We ran DFT-PBE on a (112̄0) thin film of VN (thickness of about 8 Å, with substitution of the outermost V by W) (remark: doubtful) and found that its N(E) within ~0.2 eV of E_F is 0.443 states/eV per atom.

When the (100) surface plane of tetragonal Zr₃Ga₂ [P4/mbm] (7.3 Å thick) is calculated with DFT (r2SCAN) (remark: doubtful: it includes the strain energy of another functional's geometry), the surface energy is 2.14 J m-2.

We ran r2SCAN+D3(BJ) on monoclinic Mg₂CaCl₆ [C2/m] and found that its lattice constant a is 19.18 Å, its unit cell dimension b is 3.753 Å, its c-axis length is 6.174 Å, its density is 2.347 g/cm3, its mean NN distance is 2.514 Å and its cell angle beta (conventional cell) is 106.4 °.

We ran r2SCAN+SOC on Lu substituting for Ca in cubic Ca₃NbO₄ [Pm3̄m] (1 out of 12) (remark: doubtful: it includes the strain energy of another functional's geometry) and found that its substitution energy E_sub is -0.30 eV.